formula & symmetry & theory & mean distance between the cadmium site and the 3 closest atoms [angstrom] \\
\hline
VTiCdO$_{4}$ & Cm & DFT (r2SCAN) & 2.135 \\